Calculated properties

According to a mean-field microkinetic model on r²SCAN+rVV10//rev-vdW-DF2 (worse than guessing on published processes), thermal Rh ALD on a Rh(211) surface with MeCpRh(CHD) as precursor and N2H4 as co-reactant (doses: 10 Pa for 2 s then 100 Pa for 10 s, with 5 s purges, chd: 1,3-cyclohexadiene) (remark: this model missed its lab check; every site acts as a step edge in the model; the precursor already loosens a ligand as it lands; the model has no sink for the precursor's carbon, so any that stays limits growth; the slab's lower magnetic state isn't used; no growth of Rh, with solid C favoured; that may be false, as this functional puts deposition too far uphill) has a net Rh growth per cycle (100 °C) of 0.027 atoms/nm².